{"formula": "Li₂CuP", "sg": "#194", "xc": "r2SCAN meta-GGA", "incompressibility [GPa]": 64}
{"formula": "Pb₂AsI", "sg": "#166", "xc": "r2SCAN+rVV10", "Pb 6s partial density of states at the Fermi level per eV per Pb atom": 0.004, "Pb 6p partial density of states at the Fermi level per eV per Pb atom": 0.033, "As 4s partial density of states at the Fermi level per eV per As atom": 0.013, "As 4p partial density of states at the Fermi level per eV per As atom": 0.034, "I 5p partial density of states at the Fermi level per eV per I atom": 0.002}
{"formula": "Ce₄PaP₅", "sg": "#87", "xc": "r2SCAN meta-GGA", "net magnetization [μB per atom]": 0.00}
{"formula": "InRh₃Te₅", "sg": "#10", "xc": "r2SCAN meta-GGA", "ΔHf [eV atom⁻¹]": -0.48}